DFT results

[HSE06 hybrid DFT] zinc-blende InP, Hᵢ-V_P pair, charge +1, spin 1/2, about Cs symmetry, nucleus: H with 2 In at 2.03 Å, part of the defect, 3.34 Å from the atom with the most spin (remark: this charge is never the stable one): A_iso(¹H) = 47.4 MHz, axial component b of the ¹H hyperfine tensor (with A∥ = a + 2b) = 2.59 MHz, spin-up minus spin-down electron count in the atom's Voronoi cell = 0.095 electrons, PAW-sphere s spin population of the atom = 0.012 electrons
[DD-PBE0 on HSE06 geometries] w-AlN, Hᵢ-Ge_Al pair, charge -1, spin 1/2, about Cs symmetry, nucleus: H with 1 Ge at 1.66 Å and 2 Al at 1.85 Å, part of the defect, 1.66 Å from the atom with the most spin (remark: this charge is never the stable one): A_iso(¹H) = 2.31 MHz, axial component b of the ¹H hyperfine tensor (with A∥ = a + 2b) = 2.53 MHz, spin-up minus spin-down electron count in the atom's Voronoi cell = 0.006 electrons
[DD-PBE0 on HSE06 geometries] BN (F-43m), Hᵢ-Hᵢ pair, charge +1, spin 1/2, about C3v symmetry, nucleus: H with 1 B at 1.31 Å, part of the defect and with the most spin (remark: this charge is never the stable one): A_iso(¹H) = 877 MHz, axial component b of the ¹H hyperfine tensor (with A∥ = a + 2b) = 27.8 MHz, spin-up minus spin-down electron count in the atom's Voronoi cell = 0.334 electrons
[DD-PBE0 on HSE06 geometries] bixbyite Y₂O₃, Hᵢ-Hf_Y pair, charge +1, spin 1/2, on the Y site with 6 O at a mean 2.28 Å, about C1 symmetry, nucleus: H with 6 O at 2.38 to 2.59 Å and 4 Y at 2.41 to 2.49 Å, part of the defect and with the most spin (remark: this charge is never the stable one): A_iso(¹H) = 1138 MHz, axial component b of the ¹H hyperfine tensor (with A∥ = a + 2b) = 1.09 MHz, spin-up minus spin-down electron count in the atom's Voronoi cell = 0.631 electrons